{"compound": "Cu4SnPb7", "space_group": "P-43m, no. 215", "method": "DFT-PBEsol", "bulk modulus B0 [GPa]": 60}
{"compound": "SrCaAs2P4", "space_group": "P1, no. 1", "method": "hybrid DFT (HSE06)", "bulk modulus B0 [GPa]": 49}
{"compound": "Sc2Fe3Cu", "space_group": "P63/mmc", "method": "DFT-PBEsol", "bulk modulus B0 [GPa]": 132}
{"compound": "InGaAl3P5", "space_group": "Imm2, no. 44", "method": "MACE-MPA-0+D3(BJ) (machine-learned potential)", "bulk modulus B0 [GPa]": 92}
{"compound": "Y4Ni8AlGaGe6", "space_group": "I-42m, no. 121", "method": "PET-OMat-S (machine-learned potential)", "bulk modulus B0 [GPa]": 121}
{"compound": "La4PdPtN4", "space_group": "Cmmm", "method": "SevenNet-l3i5 (machine-learned potential)", "bulk modulus B0 [GPa]": 113}
{"compound": "In2Al3GaP4As2", "space_group": "C2, no. 5", "method": "GFN1-xTB (tight binding)", "bulk modulus B0 [GPa]": 69}
{"compound": "Mg2LaAu4Zn", "space_group": "R-3m, no. 166", "method": "DFT-PBEsol", "bulk modulus B0 [GPa]": 89}
{"compound": "Co2ZnAl3", "space_group": "P4/mmm", "method": "DFT-PBEsol", "bulk modulus B0 [GPa]": 134}
{"compound": "Ca4MgAu", "space_group": "F-43m, no. 216", "method": "DFT-PBEsol", "bulk modulus B0 [GPa]": 29}
{"compound": "Rb2GeBr2I2", "space_group": "I4/mmm", "method": "PET-OMat-S+D3(BJ) (machine-learned potential)", "bulk modulus B0 [GPa]": 17}
{"compound": "Hf2Rh2In", "space_group": "P4/mbm, no. 127", "method": "PET-MAD-S 1.6 (machine-learned potential)", "bulk modulus B0 [GPa]": 156}
{"compound": "Y3AlN", "space_group": "Cmcm, no. 63", "method": "DFT-PBEsol", "bulk modulus B0 [GPa]": 81}
{"compound": "Sc4CoCu3", "space_group": "P4/mmm, no. 123", "method": "DFT (r2SCAN)", "bulk modulus B0 [GPa]": 96}
{"compound": "Ca4Ir", "space_group": "I41/amd, no. 141", "method": "DFT-PBEsol", "bulk modulus B0 [GPa]": 30}
{"compound": "Zr4I4Br3Cl", "space_group": "P1, no. 1", "method": "r²SCAN+D3(BJ)", "bulk modulus B0 [GPa]": 25}
{"compound": "Ta3VMn4Co8", "space_group": "Pm-3m, no. 221", "method": "DFT-PBEsol", "bulk modulus B0 [GPa]": 218}
{"compound": "Hf3ZrAl2", "space_group": "P-3m1, no. 164", "method": "PET-OMAD-S (machine-learned potential)", "bulk modulus B0 [GPa]": 108}
{"compound": "Mg3HgTe4", "space_group": "P-43m, no. 215", "method": "PET-OMat-S (machine-learned potential)", "bulk modulus B0 [GPa]": 34}
{"compound": "Zr4Ti2NbBi", "space_group": "Amm2, no. 38", "method": "hybrid DFT (HSE06)", "bulk modulus B0 [GPa]": 108}
{"compound": "diamond-cubic germanium", "method": "GFN1-xTB (tight binding)", "bulk modulus B0 [GPa]": 69, "lab value": "bulk modulus 75 GPa (diamond, 300 K)"}
{"compound": "Pd4Hg3", "space_group": "Immm, no. 71", "method": "DFT (r2SCAN)", "bulk modulus B0 [GPa]": 134}
{"compound": "La4NiPd3Zn2", "space_group": "Cm, no. 8", "method": "MACE-MPA-0 (machine-learned potential)", "bulk modulus B0 [GPa]": 64}
{"compound": "VTiSi4", "space_group": "F222, no. 22", "method": "SevenNet-l3i5 (machine-learned potential)", "bulk modulus B0 [GPa]": 147}
{"compound": "Au6Ag5Ge", "space_group": "C2/m, no. 12", "method": "DFT-PBEsol", "bulk modulus B0 [GPa]": 142}
{"compound": "rock-salt lanthanum monotelluride", "space_group": "Fm-3m, no. 225", "method": "hybrid DFT (HSE06)", "bulk modulus B0 [GPa]": 60, "lab value": "bulk modulus 60.6 GPa"}
{"compound": "Nb6TaMo4Ti", "space_group": "Immm, no. 71", "method": "MACE-MPA-0 (machine-learned potential)", "bulk modulus B0 [GPa]": 212}
{"compound": "MnFe5Ni4", "space_group": "Pmmm", "method": "DFT-PBEsol", "remark": "doubtful", "bulk modulus B0 [GPa]": 206}
{"compound": "TaV3Ga2C2", "space_group": "P3m1, no. 156", "method": "PET-OMat-S (machine-learned potential)", "bulk modulus B0 [GPa]": 169}
{"compound": "Pd4NiPt4", "space_group": "I4/mmm, no. 139", "method": "EAM (force field)", "bulk modulus B0 [GPa]": 263}
{"compound": "CaV2B6", "space_group": "Immm, no. 71", "method": "MACE-MPA-0 (machine-learned potential)", "bulk modulus B0 [GPa]": 216}
{"compound": "Pd8AgZn2", "space_group": "C2/m, no. 12", "method": "DFT-PBEsol", "bulk modulus B0 [GPa]": 180}